First-principles data

Formula, Symmetry, Functional, Result
Al2Bi2Cs2O7, #164, r2SCAN meta-GGA, mean Bader effective charge QB of Cs 0.87 e; mean Bader effective charge QB of Bi 1.73 e; mean Bader effective charge QB of Al 2.56 e; mean Bader effective charge QB of O -1.48 e
InIrMg2O6, #146, r2SCAN meta-GGA, number of electrons in occupied 5s states per In atom 0.6; band center ε_5s − E_VBM of occupied In states -6.19 eV; number of electrons in occupied 5p states per In atom 0.7; band center ε_5p − E_VBM of occupied In states -4.81 eV; number of electrons in occupied 5d states per Ir atom 6.3; band center ε_5d − E_VBM of occupied Ir states -4.32 eV